1. jacobsite (MnFe₂O₄): r2SCAN+U computed EP at the smallest direct gap 0.03 eV, computed offset of the absorption edge above Eg 0.62 eV, Δn(589 nm) 0.000, RI at 589 nm 2.73 [measured: refractive index = 2.3 (jacobsite, at 589 nm)]
2. Ge₇Si₉ in P1: r2SCAN computed EP at the smallest direct gap 0.00 eV